Relaxed structures from a DFT study of COOH adsorbed on Ru(0001) precovered with 1.9 chd per nm²

They can include metastable forms and reference structures, such as a clean host or a free molecule. Learned potentials proposed many of the starting structures, and made any amorphous part.

A slab (C19H25O2Ru100), relaxed in rev-vdW-DF2 with the first 50 atoms held:
146
Lattice="13.5531 0 0 -6.7765 11.7373 0 0 0 22.5" pbc="T T F"
Ru 0 1.565 6
Ru 2.711 1.565 6
Ru 5.421 1.565 6
Ru 8.132 1.565 6
Ru 10.842 1.565 6
Ru -1.355 3.912 6
Ru 1.355 3.912 6
Ru 4.066 3.912 6
Ru 6.777 3.912 6
Ru 9.487 3.912 6
Ru -2.711 6.26 6
Ru 0 6.26 6
Ru 2.711 6.26 6
Ru 5.421 6.26 6
Ru 8.132 6.26 6
Ru -4.066 8.607 6
Ru -1.355 8.607 6
Ru 1.355 8.607 6
Ru 4.066 8.607 6
Ru 6.776 8.607 6
Ru -5.421 10.955 6
Ru -2.711 10.955 6
Ru 0 10.955 6
Ru 2.711 10.955 6
Ru 5.421 10.955 6
Ru 1.355 0.782 8.138
Ru 4.066 0.782 8.138
Ru 6.777 0.782 8.138
Ru 9.487 0.782 8.138
Ru 12.198 0.782 8.138
Ru 0 3.13 8.138
Ru 2.711 3.13 8.138
Ru 5.421 3.13 8.138
Ru 8.132 3.13 8.138
Ru 10.843 3.13 8.138
Ru -1.355 5.477 8.138
Ru 1.355 5.477 8.138
Ru 4.066 5.477 8.138
Ru 6.777 5.477 8.138
Ru 9.487 5.477 8.138
Ru -2.711 7.825 8.138
Ru 0 7.825 8.138
Ru 2.711 7.825 8.138
Ru 5.421 7.825 8.138
Ru 8.132 7.825 8.138
Ru -4.066 10.172 8.138
Ru -1.355 10.172 8.138
Ru 1.355 10.172 8.138
Ru 4.066 10.172 8.138
Ru 6.777 10.172 8.138
Ru -0.003 1.564 10.253
Ru 2.708 1.572 10.266
Ru 5.433 1.556 10.25
Ru 8.126 1.564 10.257
Ru 10.844 1.586 10.29
Ru -1.344 3.913 10.27
Ru 1.35 3.9 10.289
Ru 4.074 3.904 10.272
Ru 6.772 3.907 10.268
Ru 9.493 3.904 10.292
Ru -2.706 6.258 10.259
Ru -0.005 6.265 10.281
Ru 2.714 6.27 10.28
Ru 5.418 6.267 10.258
Ru 8.131 6.262 10.275
Ru -4.074 8.613 10.264
Ru -1.37 8.61 10.26
Ru 1.359 8.617 10.265
Ru 4.063 8.607 10.258
Ru 6.777 8.607 10.277
Ru -5.42 10.959 10.264
Ru -2.719 10.955 10.281
Ru 0.002 10.957 10.279
Ru 2.705 10.96 10.282
Ru 5.416 10.951 10.299
Ru 1.387 0.785 12.321
Ru 4.07 0.793 12.327
Ru 6.769 0.824 12.336
Ru 9.463 0.811 12.324
Ru 12.199 0.763 12.334
Ru 2.713 3.097 12.321
Ru 8.113 3.131 12.339
Ru -1.377 5.499 12.346
Ru 1.379 5.457 12.307
Ru 6.786 5.468 12.308
Ru 9.435 5.473 12.307
Ru 5.398 7.824 12.315
Ru -1.351 10.227 12.315
Ru 4.067 10.161 12.336
Ru 6.77 10.162 12.335
Ru 5.412 3.135 12.435
Ru 10.809 3.169 12.448
Ru 4.078 5.473 12.356
Ru 0.023 7.815 12.355
Ru 2.692 7.776 12.365
Ru 8.094 7.814 12.396
Ru -2.728 7.857 12.367
Ru -4.025 10.199 12.375
Ru 1.374 10.205 12.407
Ru 0.044 3.103 12.485
H 12.172 0.495 14.231
C 4.967 3.85 14.28
C -1.784 4.135 14.346
O 4.344 4.942 14.447
C 2.031 7.416 14.415
C 0.619 7.9 14.438
C -3.206 8.318 14.444
H 3.788 9.938 14.398
H 6.971 9.977 14.36
C -0.39 3.72 14.526
H -1.999 5.219 14.495
C 9.185 7.449 14.483
C 0.474 9.34 14.494
C -3.528 9.778 14.461
C -0.073 2.328 14.593
C 10.703 3.197 14.621
H 2.091 6.333 14.646
C 7.845 7.951 14.576
C 1.602 10.222 14.591
H 9.343 6.382 14.705
H -0.517 9.749 14.734
H -2.643 10.383 14.728
H 9.74 3.633 14.909
H 0.323 4.462 14.896
H 7.093 7.209 14.869
H 1.355 11.242 14.906
C 12.403 1.33 14.984
H 0.931 2.084 14.955
H -0.132 7.315 14.99
H -2.327 7.967 15.007
H 5.766 2.393 15.13
C 7.593 9.357 15.085
C 2.932 9.698 15.106
H 10.271 1.22 15.368
C 11.081 1.967 15.417
O 5.304 3.21 15.42
H 3.964 7.791 15.352
C 2.938 8.191 15.379
C -4.68 10.123 15.409
H -4.868 11.209 15.41
H 12.801 0.697 15.8
H 6.928 9.311 15.969
H 3.213 10.255 16.021
H 2.555 8.024 16.408
H -4.365 9.848 16.438
H 11.172 2.267 16.481

A slab (C19H25O2Ru100), relaxed in rev-vdW-DF2 with the first 50 atoms held:
146
Lattice="13.5531 0 0 -6.7765 11.7373 0 0 0 22.5" pbc="T T F"
Ru 0 1.565 6
Ru 2.711 1.565 6
Ru 5.421 1.565 6
Ru 8.132 1.565 6
Ru 10.842 1.565 6
Ru -1.355 3.912 6
Ru 1.355 3.912 6
Ru 4.066 3.912 6
Ru 6.777 3.912 6
Ru 9.487 3.912 6
Ru -2.711 6.26 6
Ru 0 6.26 6
Ru 2.711 6.26 6
Ru 5.421 6.26 6
Ru 8.132 6.26 6
Ru -4.066 8.607 6
Ru -1.355 8.607 6
Ru 1.355 8.607 6
Ru 4.066 8.607 6
Ru 6.776 8.607 6
Ru -5.421 10.955 6
Ru -2.711 10.955 6
Ru 0 10.955 6
Ru 2.711 10.955 6
Ru 5.421 10.955 6
Ru 1.355 0.782 8.138
Ru 4.066 0.782 8.138
Ru 6.777 0.782 8.138
Ru 9.487 0.782 8.138
Ru 12.198 0.782 8.138
Ru 0 3.13 8.138
Ru 2.711 3.13 8.138
Ru 5.421 3.13 8.138
Ru 8.132 3.13 8.138
Ru 10.843 3.13 8.138
Ru -1.355 5.477 8.138
Ru 1.355 5.477 8.138
Ru 4.066 5.477 8.138
Ru 6.777 5.477 8.138
Ru 9.487 5.477 8.138
Ru -2.711 7.825 8.138
Ru 0 7.825 8.138
Ru 2.711 7.825 8.138
Ru 5.421 7.825 8.138
Ru 8.132 7.825 8.138
Ru -4.066 10.172 8.138
Ru -1.355 10.172 8.138
Ru 1.355 10.172 8.138
Ru 4.066 10.172 8.138
Ru 6.777 10.172 8.138
Ru 8.13 1.577 10.25
Ru 1.344 3.903 10.232
Ru 6.788 3.917 10.248
Ru 0.018 1.554 10.282
Ru 2.706 1.559 10.283
Ru 5.434 1.562 10.269
Ru 10.845 1.569 10.282
Ru -1.355 3.906 10.26
Ru 4.063 3.923 10.275
Ru 9.491 3.921 10.264
Ru -2.709 6.247 10.285
Ru -0.003 6.25 10.275
Ru 2.707 6.255 10.27
Ru 5.415 6.264 10.274
Ru 8.14 6.267 10.28
Ru -4.077 8.615 10.269
Ru -1.351 8.608 10.287
Ru 1.359 8.614 10.285
Ru 4.066 8.623 10.272
Ru 6.776 8.615 10.29
Ru -5.418 10.943 10.263
Ru 2.697 10.948 10.29
Ru -2.712 10.956 10.273
Ru -0.003 10.966 10.263
Ru 5.415 10.953 10.255
Ru 4.09 0.844 12.305
Ru 9.492 0.81 12.316
Ru 12.192 0.798 12.316
Ru 0.048 3.137 12.315
Ru 2.734 3.127 12.316
Ru 8.107 3.148 12.307
Ru 10.861 3.131 12.341
Ru 5.414 3.16 12.316
Ru 4.105 5.453 12.334
Ru 6.742 5.473 12.32
Ru -0.01 7.803 12.305
Ru 5.426 7.807 12.32
Ru 8.089 7.8 12.321
Ru -2.699 7.852 12.324
Ru -4.016 10.188 12.348
Ru -1.367 10.154 12.343
Ru 4.069 10.164 12.321
Ru 1.399 0.791 12.446
Ru -1.329 5.462 12.426
Ru 1.401 5.467 12.408
Ru 2.724 7.819 12.364
Ru 1.34 10.149 12.438
Ru 6.773 0.845 12.48
Ru 9.45 5.535 12.479
Ru 6.733 10.148 12.479
H 9.652 0.969 14.242
C 2.044 6.048 14.241
H -2.754 8.107 14.245
H 12.008 0.886 14.26
C -0.05 10.554 14.339
C -5.005 11.155 14.332
C 10.972 4.463 14.364
O 2.519 7.206 14.446
C 6.386 0.225 14.518
H 11.13 3.361 14.477
C 9.623 4.951 14.55
H -0.88 9.822 14.476
C 7.495 10.158 14.512
H -3.956 10.798 14.467
C 1.504 0.81 14.619
C 7.432 1.199 14.59
C -1.449 5.33 14.595
C 9.402 6.367 14.577
C 1.29 10.097 14.616
C 6.131 10.581 14.599
H 8.838 4.25 14.849
H 5.375 0.474 14.857
H 2.376 1.411 14.906
H 7.132 2.191 14.94
H -0.53 4.813 14.889
H 8.402 6.682 14.893
H 1.4 9.045 14.897
H 7.784 9.161 14.856
C 12.598 0.271 15.019
C 8.827 0.762 15.006
H 1.705 4.383 15.018
C -3.02 7.288 15
H 5.422 9.828 14.957
C 0.267 1.087 15.444
H 0.021 2.164 15.418
O 1.97 5.269 15.351
C -1.739 6.565 15.421
H -0.881 7.258 15.39
H 3.191 10.698 15.428
C 2.144 11.036 15.439
H 11.865 0.243 15.848
H 9.174 1.424 15.824
H -3.38 7.931 15.826
H 0.498 0.841 16.501
H -1.852 6.249 16.478
H 1.802 10.966 16.493

A slab (C19H25O2Ru100), relaxed in rev-vdW-DF2 with the first 50 atoms held:
146
Lattice="13.5531 0 0 -6.7765 11.7373 0 0 0 22.5" pbc="T T F"
Ru 0 1.565 6
Ru 2.711 1.565 6
Ru 5.421 1.565 6
Ru 8.132 1.565 6
Ru 10.842 1.565 6
Ru -1.355 3.912 6
Ru 1.355 3.912 6
Ru 4.066 3.912 6
Ru 6.777 3.912 6
Ru 9.487 3.912 6
Ru -2.711 6.26 6
Ru 0 6.26 6
Ru 2.711 6.26 6
Ru 5.421 6.26 6
Ru 8.132 6.26 6
Ru -4.066 8.607 6
Ru -1.355 8.607 6
Ru 1.355 8.607 6
Ru 4.066 8.607 6
Ru 6.776 8.607 6
Ru -5.421 10.955 6
Ru -2.711 10.955 6
Ru 0 10.955 6
Ru 2.711 10.955 6
Ru 5.421 10.955 6
Ru 1.355 0.782 8.138
Ru 4.066 0.782 8.138
Ru 6.777 0.782 8.138
Ru 9.487 0.782 8.138
Ru 12.198 0.782 8.138
Ru 0 3.13 8.138
Ru 2.711 3.13 8.138
Ru 5.421 3.13 8.138
Ru 8.132 3.13 8.138
Ru 10.843 3.13 8.138
Ru -1.355 5.477 8.138
Ru 1.355 5.477 8.138
Ru 4.066 5.477 8.138
Ru 6.777 5.477 8.138
Ru 9.487 5.477 8.138
Ru -2.711 7.825 8.138
Ru 0 7.825 8.138
Ru 2.711 7.825 8.138
Ru 5.421 7.825 8.138
Ru 8.132 7.825 8.138
Ru -4.066 10.172 8.138
Ru -1.355 10.172 8.138
Ru 1.355 10.172 8.138
Ru 4.066 10.172 8.138
Ru 6.777 10.172 8.138
Ru 5.433 1.554 10.248
Ru -0.003 1.564 10.252
Ru 2.708 1.57 10.261
Ru 8.127 1.562 10.257
Ru 10.839 1.585 10.291
Ru -1.345 3.912 10.263
Ru 1.353 3.904 10.274
Ru 4.074 3.905 10.274
Ru 6.771 3.908 10.267
Ru 9.495 3.906 10.291
Ru -2.709 6.254 10.255
Ru -0.005 6.259 10.278
Ru 2.711 6.274 10.295
Ru 5.415 6.265 10.257
Ru 8.13 6.262 10.276
Ru -4.073 8.613 10.262
Ru -1.364 8.606 10.278
Ru 1.342 8.62 10.269
Ru 4.043 8.601 10.287
Ru 6.772 8.604 10.28
Ru -5.419 10.956 10.26
Ru -2.715 10.952 10.278
Ru 0.016 10.955 10.29
Ru 2.71 10.965 10.253
Ru 5.424 10.953 10.293
Ru 1.387 0.78 12.316
Ru 4.068 0.795 12.324
Ru 6.763 0.823 12.337
Ru 9.453 0.804 12.32
Ru 12.21 0.773 12.326
Ru 2.711 3.098 12.315
Ru 8.115 3.131 12.337
Ru 1.364 5.431 12.301
Ru -1.366 5.501 12.341
Ru 6.784 5.471 12.309
Ru 9.431 5.471 12.307
Ru -0.02 7.772 12.35
Ru 5.409 7.82 12.317
Ru -1.349 10.228 12.316
Ru 4.077 10.177 12.326
Ru 6.781 10.168 12.329
Ru 5.414 3.135 12.431
Ru 10.813 3.164 12.443
Ru 4.072 5.465 12.359
Ru 2.684 7.79 12.432
Ru 8.095 7.822 12.398
Ru -2.722 7.853 12.363
Ru -4.016 10.198 12.377
Ru 0.051 3.103 12.485
Ru 1.358 10.236 12.489
H 12.194 0.555 14.242
H 4.299 10.216 14.247
C 4.997 3.847 14.282
C -1.76 4.17 14.33
C 1.305 8.163 14.323
H 0.45 7.45 14.443
C -3.159 8.293 14.444
C -3.452 9.758 14.445
H 7.05 10.011 14.382
C -0.367 3.757 14.52
O 4.383 4.942 14.457
H -1.976 5.254 14.477
C 9.218 7.445 14.481
C 1.001 9.578 14.525
C -0.046 2.367 14.601
C 10.727 3.232 14.614
C 2.629 7.659 14.602
C 7.887 7.972 14.578
C 2.076 10.517 14.603
H 9.356 6.375 14.705
H -2.546 10.342 14.7
H 9.765 3.672 14.903
H 0.346 4.506 14.878
H 2.704 6.6 14.87
H 7.126 7.243 14.88
H 0.003 9.845 14.883
C 12.43 1.375 15.004
H 0.958 2.128 14.961
H -2.287 7.93 15.009
C 3.461 10.034 15.005
H 1.811 11.515 14.965
H 5.798 2.383 15.116
C 7.667 9.382 15.1
H 10.302 1.282 15.429
C 11.116 2.024 15.439
O 5.345 3.201 15.416
H 4.564 8.2 15.384
C 3.523 8.563 15.422
C -4.588 10.131 15.404
H -4.761 11.22 15.398
H 12.828 0.74 15.818
H 3.827 10.672 15.832
H 7.022 9.342 15.999
H -4.267 9.858 16.432
H 11.228 2.355 16.492
H 3.202 8.488 16.481

A slab (C19H25O2Ru100), relaxed in rev-vdW-DF2 with the first 50 atoms held:
146
Lattice="13.5531 0 0 -6.7765 11.7373 0 0 0 22.5" pbc="T T F"
Ru 0 1.565 6
Ru 2.711 1.565 6
Ru 5.421 1.565 6
Ru 8.132 1.565 6
Ru 10.842 1.565 6
Ru -1.355 3.912 6
Ru 1.355 3.912 6
Ru 4.066 3.912 6
Ru 6.777 3.912 6
Ru 9.487 3.912 6
Ru -2.711 6.26 6
Ru 0 6.26 6
Ru 2.711 6.26 6
Ru 5.421 6.26 6
Ru 8.132 6.26 6
Ru -4.066 8.607 6
Ru -1.355 8.607 6
Ru 1.355 8.607 6
Ru 4.066 8.607 6
Ru 6.776 8.607 6
Ru -5.421 10.955 6
Ru -2.711 10.955 6
Ru 0 10.955 6
Ru 2.711 10.955 6
Ru 5.421 10.955 6
Ru 1.355 0.782 8.138
Ru 4.066 0.782 8.138
Ru 6.777 0.782 8.138
Ru 9.487 0.782 8.138
Ru 12.198 0.782 8.138
Ru 0 3.13 8.138
Ru 2.711 3.13 8.138
Ru 5.421 3.13 8.138
Ru 8.132 3.13 8.138
Ru 10.843 3.13 8.138
Ru -1.355 5.477 8.138
Ru 1.355 5.477 8.138
Ru 4.066 5.477 8.138
Ru 6.777 5.477 8.138
Ru 9.487 5.477 8.138
Ru -2.711 7.825 8.138
Ru 0 7.825 8.138
Ru 2.711 7.825 8.138
Ru 5.421 7.825 8.138
Ru 8.132 7.825 8.138
Ru -4.066 10.172 8.138
Ru -1.355 10.172 8.138
Ru 1.355 10.172 8.138
Ru 4.066 10.172 8.138
Ru 6.777 10.172 8.138
Ru 5.434 1.55 10.234
Ru 10.855 1.558 10.249
Ru 4.054 8.61 10.249
Ru -0.01 1.561 10.252
Ru 2.719 1.573 10.278
Ru 8.123 1.587 10.285
Ru -1.363 3.902 10.273
Ru 1.358 3.908 10.278
Ru 4.066 3.909 10.269
Ru 6.782 3.905 10.272
Ru 9.496 3.911 10.269
Ru -2.707 6.262 10.272
Ru 0.002 6.266 10.288
Ru 2.711 6.274 10.266
Ru 5.411 6.272 10.279
Ru 8.131 6.263 10.284
Ru -4.062 8.607 10.276
Ru -1.363 8.618 10.26
Ru 1.336 8.599 10.29
Ru 6.776 8.6 10.264
Ru -5.428 10.947 10.28
Ru 5.443 10.947 10.293
Ru -2.7 10.954 10.275
Ru 0.002 10.959 10.256
Ru 2.71 10.957 10.285
Ru 1.369 0.795 12.325
Ru 4.056 0.791 12.316
Ru 6.752 0.814 12.319
Ru 9.488 0.782 12.314
Ru 12.229 0.795 12.321
Ru 0.04 3.124 12.324
Ru 2.677 3.1 12.337
Ru -1.306 5.422 12.306
Ru 1.345 5.461 12.319
Ru 6.759 5.483 12.294
Ru -2.712 7.787 12.342
Ru 2.707 7.815 12.316
Ru 8.19 7.825 12.349
Ru -4.04 10.233 12.307
Ru 1.356 10.189 12.321
Ru 4.058 10.173 12.318
Ru 5.382 3.136 12.412
Ru 8.119 3.16 12.434
Ru 4.047 5.47 12.351
Ru 9.475 5.526 12.356
Ru -0.012 7.784 12.442
Ru 6.824 10.175 12.437
Ru 10.902 3.099 12.484
Ru 5.39 7.809 12.455
Ru -1.351 10.232 12.494
C 4.803 3.784 14.243
H 3.923 10.288 14.25
H 9.46 0.614 14.259
C 9.341 4.208 14.308
C -1.367 8.101 14.327
C 7.18 8.737 14.308
H 1.555 10.234 14.253
O 4.353 4.954 14.441
H 9.188 5.32 14.418
H 8.228 8.358 14.43
C 10.696 3.725 14.528
H -2.197 7.369 14.467
C 6.112 7.757 14.495
C -1.709 9.511 14.517
C 10.914 2.31 14.584
C 8.21 3.361 14.607
C -0.024 7.644 14.614
C 4.756 8.207 14.574
C 6.946 10.13 14.614
C -0.664 10.482 14.609
H 6.374 6.749 14.832
H 11.911 1.996 14.911
H 7.301 3.893 14.904
H -2.089 4.431 14.856
H 0.075 6.589 14.893
H 4.036 7.459 14.919
H -2.715 9.751 14.874
H -5.725 10.713 14.899
C 9.774 1.403 15.021
H 5.191 2.146 15.044
C 4.479 9.638 15.007
C 0.732 10.042 15.02
H -0.963 11.463 14.989
O 4.908 3.029 15.367
H 1.871 8.242 15.446
C 0.822 8.578 15.45
H 7.657 1.465 15.484
C 8.518 2.153 15.464
C 5.721 10.409 15.457
H 5.512 11.489 15.479
H 10.133 0.751 15.84
H 3.733 9.621 15.824
H 1.081 10.698 15.84
H 8.671 2.501 16.507
H 0.471 8.504 16.5
H 5.952 10.109 16.501
